HSE06 with spin-orbit coupling gives tetragonal In4K5I9 in I4/mmm a theoretical band-gap energy of 1.9 eV. r2SCAN gives orthorhombic InScS3 in Pnma a theoretical band-gap energy of 2.5 eV. r²SCAN0 predicts that Ca7GeTe8F48 in R3m has a formation energy from the elements of -2.8 eV atom⁻¹. r²SCAN+rVV10 predicts that tetragonal Be2Bi2SiO7 in P-421m has a magnetization M of 0.0 μB/atom. HSE06 gives tetragonal Al2CuAsSe2 in I-4m2 a volume of 22 Å³/atom. r²SCAN+rVV10 gives the (100) surface of In4Se5S in C2/m a valence band maximum below the vacuum level of 5.3 eV. r2SCAN predicts that hexagonal Al2Ta3Ti5B8C2 in P63/mmc has a bulk modulus B0 of 221 GPa. r²SCAN+rVV10 predicts that cubic Al2PtNi in Fm-3m has a theoretical band-gap energy of 0.0 eV. r²SCAN+rVV10 predicts that orthorhombic InPd2Na2 in Immm has a magnetization M of 0.0 μB/atom. r2SCAN gives a hexagonal Au3CuY3CaSi4(10-12) slab in P63/mmc a γ_surf of 1.4 J/m². r2SCAN predicts that triclinic V12TiN3 in P-1 has a shear modulus of 89 GPa and an elastic modulus (E) of 235 GPa. r2SCAN gives a hexagonal WKO3(10-10) slab in P63/mmc a WF of 2.1 eV. r²SCAN+rVV10, against HSE06's band edges predicts that Al on Si's site in Be2SiS2Cl4 in Ibam (remark: relaxed again to a volume 9% smaller than its try's) has an EA − EV of 1.45 eV, an ionization energy of the deepest defect level, measured from the nearer band edge of 1.45 eV, an acceptor-related emission peak energy of 2.64 eV and a classical barrier for nonradiative carrier capture of 3.16 eV. r2SCAN gives the neutral point defect Va_Ga in orthorhombic GaSi2As in Pmn21 (Ga-rich) an energy of formation of 3.3 eV. r²SCAN+rVV10 predicts that Bi2Se2S in Pnma has a hydrogenic acceptor binding energy of 3.8 meV, an acceptor Bohr radius of 33.2 Å, a hydrogenic donor ionization energy ED of 3.0 meV, an aB* of a hydrogen-like donor of 34.9 Å and an effective static dielectric constant seen by a point charge of 60.1. HSE06 gives hexagonal InZnLa3S7 in P63 a theoretical band-gap energy of 3.3 eV. r2SCAN predicts that a tetragonal ZnLi2F4(110) slab in P4122 has a γ_surf of 0.6 J/m². r2SCAN predicts that Ba3Cu2O6 in I4/mmm has a magnetization M of 0.0 μB/atom. r2SCAN predicts that hexagonal Hf2Se in P63/mmc has a magnetization M of 0.0 μB/atom. HSE06 predicts that rhombohedral Sn2BiLa12KO24 in R3 has a theoretical band gap with SOC of 1.97 eV. Experiment gives MnS (P63mc) a density of 3.248 g/cm³ (wurtzite). Experiment gives MnS (Fm-3m) a cohesive energy of 4.03 eV per atom. r2SCAN gives rambergite (MnS) a ρ_calc of 3.38 g/cc, a ΔE vs. competing phases of -96 meV/atom and an E_coh per atom of 4.20 eV atom⁻¹. r2SCAN gives Co3CuAl4 in Im-3m a formation energy from the elements of -0.4 eV atom⁻¹. the study of doping limits (r²SCAN+rVV10, against HSE06's band edges) gives monoclinic Ti3HBr5 in Cm a lowest Fermi level attainable by p-type doping, referenced to the VBM of -0.32 eV and an EC − EF at the n-type doping limit of 0.60 eV. HSE06 predicts that AgZnGaS3 in C2221 has a theoretical direct band gap of 2.40 eV, a theoretical band gap with SOC of 2.39 eV, a ρ_calc of 4.45 g/cc and a ΔE vs. competing phases of 13 meV/atom. r2SCAN gives chalcopyrite SnZnN2 a ρ_calc of 6.53 g/cc, a ΔE vs. competing phases of 8 meV/atom and an E_coh per atom of 3.66 eV atom⁻¹. HSE06 gives Rb15Ag8Tb8CuCl48 in R3m (remark: 4f levels left out) a theoretical band-gap energy of 4.7 eV. DD-RSH-CAM with spin-orbit coupling predicts that trigonal NiKIO6 in P312 has a theoretical band-gap energy of 5.1 eV. r2SCAN gives CH in P-3m1 a volume of 7 Å³/atom. r²SCAN+rVV10 predicts that trigonal Zn4Ca4As2Te3Se2 in P-3m1 has a bulk modulus B0 of 43 GPa. r2SCAN predicts that orthorhombic Be4Au3Pd2Rh in Amm2 has a shear modulus of 66 GPa and an elastic modulus (E) of 175 GPa. a learned potential, on a structure that the potential relaxed and DFT didn't predicts that hexagonal Zr2CI in P63/mmc has a V_MLIP (MLIP-relaxed geometry, not DFT-relaxed) of 18.52 Å³/atom, a ΔEf with both energy and relaxation from an ML potential instead of DFT of -0.806 eV atom⁻¹ and an energy relative to competing phases from a machine-learning potential, on a geometry optimized with the potential but not with DFT of 152 meV/atom. HSEsol predicts that cubic Pa3LiO8 in Pm-3m has a theoretical direct band gap of 4.40 eV, a ρ_calc of 9.44 g/cc and a ΔE vs. competing phases of -34 meV/atom.